First-principles data

rev-vdW-DF2 gives the reaction Rh(acac)(cod)* → Rh(cyclo[CCH2CH2CHCHCH2CH2CH])(acac)* + H* on Rh(211) precovered with 4.5 Si per nm² (1.78 nm² cell, acac: acetylacetonate, cod: 1,5-cyclooctadiene) (remark: this method missed its lab check on clean surfaces' barriers; the clean surface was searched harder than the layer; it binds differently on the clean surface) an energy of the transition state less that on the clean surface, both relative to the gas of 0.61 eV.
RPBE//rev-vdW-DF2 gives the reaction SiH3N(CH3)2* → SiH2N(CH3)2* + H* on Si-terminated tetragonal MoSi2(112) precovered with 1.8 C6H6 per nm² (1.65 nm² cell) (remark: the barrier may be too high, as the path starts above the reactants' lowest state; the clean surface's cell may differ in width) an energy of the transition state less that on the clean surface, both relative to the gas of 0.69 eV.
RPBE//rev-vdW-DF2 gives the reaction Ti(N(CH3)2)2Cl2* + H* → Ti(N(CH3)2)2Cl* + HCl* on Al-terminated γ-TiAl(110) precovered with 6.6 H per nm² (cell cross-section 1.37 nm^2) (remark: the layer has a lower arrangement that the search missed; the layer rearranges into a lower form than its reference; only an estimate, as no saddle converged) an energy of the transition state less that on the clean surface, both relative to the gas of -0.33 eV.
optB88-vdW//rev-vdW-DF2 gives the reaction Nb(CH3)3Cl2* → Nb(CH2)(CH3)2Cl2* + H* on Si-terminated NbSi2(10-12) precovered with 6.5 CH3 per nm² (1.53 nm² cell) (remark: the same calculation in rev-vdW-DF2 missed its lab check on clean surfaces' barriers; the barrier may be far too high, as the path may not begin at the reactant's lowest pose; the saddle has no imaginary mode on a rigid slab; the surface itself rearranges; the layer rearranges into a higher form than its reference, and a lower one may exist; may include a further rebuilding of the surface; it binds differently on the clean surface) an energy of the transition state less that on the clean surface, both relative to the gas of 1.53 eV.
rev-vdW-DF2 predicts that the transfer of one chlorine atom from SiH3Cl* to the surface, leaving SiH3*, on NiSi(111) (Ni/Si-terminated, 1.7 preadsorbed CH2CHCH2/nm²) (cell cross-section 1.16 nm^2) (remark: this method missed its lab check on clean surfaces' barriers; the clean surface was searched harder than the layer; it binds differently on the clean surface) has an energy of the transition state less that on the clean surface, both relative to the gas of -0.46 eV.
RPBE//rev-vdW-DF2 gives the reaction Ir(MeCp)(cod)* → Ir(cyclo[CCH2CH2CHCHCH2CH2CH])(MeCp)* + H* on Ir(211) precovered with 1.1 (MeCp) per nm² (1.82 nm² cell, cod: 1,5-cyclooctadiene) (remark: it binds differently on the clean surface) an energy of the transition state less that on the clean surface, both relative to the gas of 0.97 eV.
r²SCAN+rVV10//rev-vdW-DF2 predicts that the reaction SiH2I2* → SiHI2* + H* on Si-terminated PtSi(011) (axes b < a < c) precovered with 3.8 CH2CHCH2 per nm² (cell cross-section 1.58 nm^2) (remark: the same calculation in rev-vdW-DF2 missed its lab check on clean surfaces' barriers; the barrier may be too high, as the path starts above the reactants' lowest state; the layer rearranges into a higher form than its reference, and a lower one may exist; it binds differently on the clean surface) has an energy of the transition state less that on the clean surface, both relative to the gas of 0.86 eV.
optB88-vdW//rev-vdW-DF2 predicts that H elimination from adsorbed SiH3N(CH3)2 to adsorbed SiH2N(CH3)2 on Si-terminated IrSi(011) (lattice axes b < a < c) carrying 7.6 Cl/nm² (cell cross-section 1.57 nm^2) (remark: the same calculation in rev-vdW-DF2 missed its lab check on clean surfaces' barriers; the layer rearranges into a higher form than its reference, and a lower one may exist; it binds differently on the clean surface; the clean surface's value is doubtful) has an energy of the transition state less that on the clean surface, both relative to the gas of 1.41 eV.